DFT results

Q: What does HSE06 on r2SCAN+rVV10 geometries give for a free-standing (001) film of 6 cation layers cut from polar orthorhombic (Pca21) Hf0.5Zr0.5O2 (polar axis c, Hf and Zr in alternate planes, with 2 HCl taken up on each face per 26 Å² cell, faces named by its polarization as cut) (remark: not checked against measurements; the film left that phase as it relaxed, and what it became depends on the search; sensitive to the arrangement of H; the k-mesh can miss a band edge)?
A: The ionisation energy (polarization's positive face) is 8.59 eV, the ionisation energy (polarization's negative face) is 8.59 eV, the electron affinity (polarization's positive face) is 3.72 eV, the electron affinity (polarization's negative face) is 3.72 eV and the calculated band gap (counting any surface states) is 4.87 eV.

Task: estimate the r²SCAN result for InGaZnO4 (R3m) with Zr on 6.25% of the In sites (7.7×10²⁰ cm⁻³) (crystal with Ga and Zn in separate layers, periodic array of neutral dopants, at the undoped r2SCAN lattice, no spin-orbit coupling) (remark: not checked against measurements).
Answer: mean energy of the lowest Zr d level in the conduction band (above the valence band edge) 4.30 eV, bottom of the lowest Zr d level in the conduction band (above the valence band edge) 4.12 eV, top of the lowest Zr d level in the conduction band (above the valence band edge) 4.39 eV, filling of the lowest Zr d level in the conduction band 0.0 % and share on Zr of the lowest Zr d level in the conduction band 58 %

Q: What does r2SCAN+rVV10 give for HCHO on hydroxylated α-quartz SiO₂(0001) with 9.7 geminal (Q2) silanols per nm² (0.70 intact molecules per nm²) (remark: at best metastable, as a reacted form is lower in r2SCAN+rVV10)?
A: The deformation energy of the surface is 0.19 eV, the deformation energy of the adsorbate is 0.01 eV, the interaction energy of the deformed adsorbate and surface is -0.59 eV, the nonlocal dispersion term of the adsorption energy is -0.12 eV, the zero-point energy change on adsorption is 0.06 eV and the highest harmonic wavenumber of the adsorbate is 2998 cm-1.

Q: What does r2SCAN-D4//ωB97X-D3(BJ) give for the gas-phase ion-pair formation e⁻ + Ir(dmae) → Ir⁻ + dmae⁺ (rearranged) + e⁻ (dmae: 2-dimethylaminoethoxo) (remark: not checked against measurements)?
A: The thermochemical threshold energy at 0 K is 6.89 eV.

Q: What does PBE0-D3(BJ) give for gaseous Ga(CF3)Cl2?
A: The Ga-C distance (centre to ligand) is 2.012 Å, the Ga-Cl distance (centre to ligand) is 2.107 Å, the intrinsic atomic orbital charge on the central Ga is 0.81 e and the Bader charge on the central Ga is 1.52 e.

Task: estimate the scalar-relativistic ωB97M-V result for an isolated pair of neutral H atoms (lowest electronic state found, classical scattering by the repulsive part of the potential, by centre-of-mass energy) (remark: not checked against measurements).
Answer: momentum-transfer cross section (at 100 eV) 0.0534 Å²

Task: estimate the r2SCAN-D4//ωB97X-D3(BJ) result for SbO₂(OH) → SbO₂ + OH (gas phase) (remark: not checked against measurements).
Answer: bond dissociation energy at 0 K 2.72 eV

Q: What does GGA-PBEsol give for polar orthorhombic ZrO₂ with Ti substituting for 25% of the cations (0 GPa, Zr₂₄Ti₈O₆₄ quasirandom supercell, single configuration, single domain, 1-axis on the long axis, 3-axis on the polarization vector as defined from cubic fluorite) (remark: not checked against measurements; functionals disagree widely)?
A: The piezoelectric constant e33 is -2.66 C/m².

Q: What does ωB97M-V/C-PCM//B3LYP-D4 give for aqueous-phase Si–O bond scission by H₃PO₄ + H₃O⁺ in the SiO₂ model cluster Si(OH)₃-OSiH₃ (explicit solvation by 3 extra waters, 1 molar etchant in preassociated form, associative channel) (remark: this method missed its lab check; a lower path may exist)?
A: The Gibbs energy barrier at 25 °C (largest rise from the reactants or any minimum reached first) is 79.3 kJ/mol and the log10 of the Eyring rate per bond in s⁻¹ (25 °C, 1 mol/L of preassociated etchant) is -1.1.

Q: What does RPBE at r2SCAN's lattice give for N on Si's site next to interstitial F in diamond cubic Si (Fd-3m) (charge 0, C1 but nearly Cs symmetry, local vibrational mode: the highest of 3, mainly a stretch of Si-F)?
A: The harmonic wavenumber (64-site cell, one k-point) is 797 cm-1.

Q: What does HISS give for V_N near the interfaces of Si₃N₄ on polar-terminated GaN (interface 2, GaN (0001̄) (N face)/amorphous Si₃N₄, d = 4.0 Å into the Si₃N₄, site bonded to 3 Si atoms) (remark: one site in one model; not converged with the cell's size; the same calculation in HSE06 missed its lab check)?
A: The effective correlation energy U (charge +2) is -1.14 eV.

Task: estimate the r²SCAN result for orthorhombic Pca2_1 HfO₂ with Al and Si on 6.25% and 3.12% of the cation sites and compensating V_O on 1.56% of the O sites (stress-free, one Hf₂₉Al₂SiO₆₃ SQS, homogeneous ferroelectric reversal, oxygen shifting across the cation planes via the Pbcm phase) (remark: not checked against measurements).
Answer: switching barrier 202.2 meV per formula unit, energy of the reversed state relative to the start, with the dopants left in place 18.1 meV per formula unit and spontaneous polarization (half the charge switched along c) 83.0 μC/cm²

Q: What does RPBE//rev-vdW-DF2 give for CH3CH2CH3 adsorbed on Si-terminated ZrSi2(021) (axes c < a < b) (remark: the same calculation in rev-vdW-DF2 missed its lab check)?
A: The adsorption energy (negative if bound) is 0.21 eV and the formation energy (against CH4(g) and H2(g)) is 1.81 eV.

Q: What does transition-state theory on r2SCAN+rVV10 give for a single Mo adatom on Ru(0001) under 3% of biaxial compression (remark: not checked against measurements)?
A: The rate per path of hopping in the easiest direction (25 °C) is 850 s⁻¹, the rate per path of hopping in the easiest direction (100 °C) is 70000 s⁻¹, the rate per path of hopping in the easiest direction (250 °C) is 1.1e+07 s⁻¹ and the rate per path of hopping in the easiest direction (400 °C) is 1.8e+08 s⁻¹.

Task: estimate the r²SCAN result for a Zn atom (bonded to 4 O; 3.66 Å from the defect) at interstitial H (charge +1; as a hydroxyl; nearest metals Ga at 2.3 Å, Zn at 2.4 Å, Zn at 2.5 Å, Ga at 2.6 Å and Zn at 3.2 Å) in amorphous InGaZnO₄ cooled from the melt at 3 K/ps (remark: such values missed their lab check; a learned potential made the glass).
Answer: quadrupole coupling C_Q of ⁶⁷Zn -16.8 MHz and field-gradient asymmetry η 0.35

Q: What does LAK on r2SCAN geometries give for a Zn atom (neighbours O at 1.95, 1.98, 2.01 and 2.04 Å; nearest metal Ga at 3.01 Å; 3.17 Å from the defect) at interstitial H (charge 0; as H on metal; nearest metals Zn at 1.6 Å, Ga at 2.6 Å, Zn at 3.2 Å, Ga at 3.4 Å and In at 3.4 Å) in amorphous In-Ga-Zn oxide (In:Ga:Zn = 1:2:1) (remark: a learned potential made the glass; the structure isn't a minimum in HSE06; the isotropic part lacks core polarization; this form is never the stable one in HSE06)?
A: The isotropic ⁶⁷Zn hyperfine coupling is -9.2 MHz, the principal ⁶⁷Zn hyperfine value (smallest in size) is -8.4 MHz, the principal ⁶⁷Zn hyperfine value (middle in size) is -9.1 MHz and the principal ⁶⁷Zn hyperfine value (largest in size) is -10.1 MHz.

Task: estimate the r2SCAN-D4//ωB97X-D3(BJ) result for an intermediate in the gas-phase ligand metathesis RuOF₄ + AlCl₃ → RuOClF₃ + AlCl₂F (singlet state, old and new bonds both present) (remark: not checked against measurements).
Answer: enthalpy at 298 K relative to the separated reactants -122.9 kJ/mol

Q: What does r²SCAN give for P_Al at the Σ3 (112)[11̄0] STGB in CsCl-type NiAl (on an Al site at a distance of 1.3 Å from the grain boundary plane, 1 solute atom per 0.80 nm² of boundary) (remark: not checked against measurements)?
A: The segregation energy from a substitutional site in bulk NiAl (negative if bound) is -0.39 eV.

Task: estimate the ωB97M-V/SMD//B3LYP-D4 result for the first intermediate in the aqueous cleavage of the Si-N bond of Si(NH2)2(OH)-NHSiH3 (a cluster model of silicon nitride) by acetic acid (3 further explicit waters, etchant at 1 mol/L, associative path; at this point: adduct).
Answer: Si-N Wiberg bond order (bond to the leaving group) 0.76, intrinsic atomic orbital charge on the central Si 1.77 e and intrinsic atomic orbital charge on the leaving N -1.19 e

Task: estimate the harmonic transition-state theory on RPBE//rev-vdW-DF2 result for the reaction chain-C6* → 2 CCC* on Al-terminated θ-CuAl2(001) (chain-C6: a chain of bare carbon atoms) (remark: a much lower path may exist).
Answer: log10 of the forward rate constant in s⁻¹ (200 °C) -6.8, log10 of the forward rate constant in s⁻¹ (300 °C) -3.5 and log10 of the forward rate constant in s⁻¹ (400 °C) -1.1

Task: estimate the rev-vdW-DF2 result for CH₃CHCHC(ads) on RhAl(110) with Al/Rh termination (remark: this method missed its lab check).
Answer: formation energy (against CH4(g) and H2(g)) 4.22 eV

Task: estimate the optB88-vdW//r2SCAN+rVV10 result for the reaction O-[C5H13O2Si]* + Hf(NMe2)4 → O-Hf(NMe2)3* + [C5H13O2Si]NMe2 (Hf(NMe2)4 = tetrakis(dimethylamido)hafnium) at a full inhibitor layer of trimethoxy(propyl)silane (bound by Si(nPr)(OMe)3 + H* → SiC5H13O2* + CH4O; 2.0 per nm²), less one molecule per cell, on amorphous WO3 with 4.1 OH per nm² (a model of tungsten's native oxide) (1.46 nm² cell) (remark: not checked against measurements; one patch of a glass that a learned potential made).
Answer: reaction energy (from the separated reactants to the adsorbed products) -0.74 eV

Q: What does r2SCAN with HSE06 band edges give for a Mo interstitial (Moᵢ) in cubic C (Fd3̄m, cubic) (under the most favourable growth conditions for the dopant, Δμ_Mo = -0.43 eV relative to the elemental phase) (remark: a lower state may be missing; not checked against measurements)?
A: The formation energy with Fermi level at valence band top (charge -2) is 30.55 eV.

Q: What does ωB97M-V/SMD//B3LYP-D4 give for the first transition state in the aqueous cleavage of the Si-O bond of Si(OSiH3)(OH)F-OSiH3 (a cluster model of SiO2) by HF2⁻ (3 further explicit waters, etchant at 1 mol/L, associative path; at this point: Si-F forms and 2 H transfers)?
A: The Si-O Wiberg bond order (bond to the leaving group) is 0.73, the intrinsic atomic orbital charge on the central Si is 1.96 e, the intrinsic atomic orbital charge on the leaving O is -1.01 e and the Si-F Wiberg bond order (forming bond) is 0.16.

Q: What does rev-vdW-DF2 with HSE06 band edges give for Ti substituting for Si (Ti(Si)) in tetragonal GeSi₃ (P4̄m2, tetragonal) (ordered alloy, host site 2g (neighbors: 2 × Si, 2 × Ge, ⟨d⟩ = 2.38 Å), μ_i = μ_i(pure element)) (remark: not checked against measurements)?
A: The formation energy with Fermi level in mid gap is 1.95 eV and the most stable charge with Fermi level in mid gap is 0.00 e.

Q: What does r2SCAN+rVV10 give for the reaction Ge (adatom) + Si (top layer) → Ge (top layer) + Si (adatom) (incorporation of an adatom) on clean Si(001)-2×1 with +3.0% in-plane biaxial strain (2.51 nm² supercell) (remark: not checked against measurements; includes a change in the dimers' buckling and spins)?
A: The incorporation energy (negative if favourable) is 0.19 eV.

Task: estimate the GGA-PBEsol result for Co at the Σ27 (115)[1-10] symmetric tilt grain boundary in fcc Cu (solute in place of Cu, solute density per area 1.0 nm⁻²) (remark: may depend on the cell's size; the solute's site lies off the boundary plane).
Answer: magnetic moment of the Co solute 1.36 μB

Q: What does ωB97X-D3(BJ) give for the gas-phase oxidative addition CoCp(CO) + N2H4 → Co(NH2)2Cp(CO)?
A: The Hirshfeld charge on the Co in the first reactant is 0.15 e, the N-N distance (reacting bond in the second reactant) is 1.42 Å, the N-N Mayer bond order (reacting bond in the second reactant) is 1.08 and the Hirshfeld charge on the N at the reaction site in the second reactant is -0.23 e.

Q: What does rev-vdW-DF2 give for Ti(CH3NCH2)(N(CH3)2)2Cp adsorbed on Si-terminated C54-TiSi2(111)?
A: The net Bader charge on the adsorbate is -0.69 e, the work function change on adsorption (one adsorbate per 1.82 nm²) is -1.16 eV and the highest harmonic wavenumber of the adsorbate is 3148 cm-1.

Q: What does transition-state theory on optB88-vdW//r2SCAN+rVV10 give for the reaction Ru(tmm)(CO)3 → C7H5O3Ru* + H* (by C-H scission; Ru(tmm)(CO)3 = tricarbonyl(trimethylenemethane)ruthenium) at a full inhibitor layer of (dimethylamino)trimethylsilane (bound by SiMe3(NMe2) → SiC5H14N* + ½ H2; 2.0 per nm²) on clean Co(0001) (supercell area 1.47 nm², p_gas = 10 Pa) (remark: not checked against measurements; from a constrained structure, not a true saddle; the inhibitors move aside, over an unknown barrier; the top may be a constrained point on the way into the layer; with estimated vibrations)?
A: The log10 of the net rate per site in s⁻¹, ignoring competing reactions (150 °C) is -1.0, the log10 of the net rate per site in s⁻¹, ignoring competing reactions (250 °C) is -1.1 and the log10 of the net rate per site in s⁻¹, ignoring competing reactions (350 °C) is -1.2.

Task: estimate the r2SCAN + a Boltzmann size-effect model result for tetragonal Ru₂Al₃ (I4/mmm, tetragonal) ((100) single crystal, in-plane transport perpendicular to [010], fully diffuse surface scattering (p = 0)) (remark: not checked against measurements; its bulk resistivity comes from a calculation that missed its lab check).
Answer: square-wire resistivity at 295 K (5 nm wide) 105 μΩ cm, square-wire resistivity at 295 K (10 nm wide) 61.4 μΩ cm and square-wire resistivity at 295 K (20 nm wide) 40.1 μΩ cm

Task: estimate the r2SCAN+rVV10//rev-vdW-DF2 result for the elementary step *SiH₃N(C(CH₃)(NCH(CH₃)₂))(CH(CH₃)₂) → *SiH₂N(C(CH₃)(NCH(CH₃)₂))(CH(CH₃)₂) + *H on the Ni/Si termination of NiSi(111) (remark: the same calculation in rev-vdW-DF2 missed its lab check).
Answer: activation barrier from the adsorbed reactant 0.19 eV and energy of the transition state relative to the gas-phase reactant -1.36 eV